1. Si [Fd-3m, #227], ordered alloy formed by replacing 1 out of every 16 Si atoms with Bi, cell formula Si15Bi, SG F-43m, charge 0, shear plane (111), shear direction [11-2], other σij = 0: r2SCAN meta-GGA elastic strain energy per atom at a shear strain of 42% 291.0 meV atom⁻¹, elastic strain energy per atom at a shear strain of 44% 312.1 meV atom⁻¹, elastic strain energy per atom at a shear strain of 45.5% 328.4 meV atom⁻¹, elastic strain energy per atom at a shear strain of 46.4% 337.6 meV atom⁻¹, elastic strain energy per atom at a shear strain of 47.2% 346.6 meV atom⁻¹, elastic strain energy per atom at a shear strain of 49% 363.8 meV atom⁻¹